Computed values

optPBE-vdW run on V₃IrRh (#63) finished: theoretical bandgap = 0.00 eV
LDA run on Ga₄AlN₂As₃ (#160), (0001) biaxial strain, ε = -1% finished: theoretical bandgap = 0.00 eV
r²SCAN+rVV10 run on PbGe₂Cl₆ (#12), [100] axis strained uniaxially by -2% finished: theoretical bandgap = 3.11 eV
AM05 run on ZrMoSi (#189) finished: theoretical bandgap = 0.00 eV
WC run on InGaSSe, sheet, +0.75% biaxial strain in its plane finished: theoretical bandgap = 1.70 eV
HSEsol run on Nb₂WGe₂ (#127) finished: theoretical bandgap = 0.00 eV
r²SCAN-L run on Sb4SSe5 (C2/m) finished: theoretical bandgap = 0.00 eV
HSE06+D3(BJ) run on HfTa₂S₂Se₄ (#156) finished: theoretical bandgap = 0.00 eV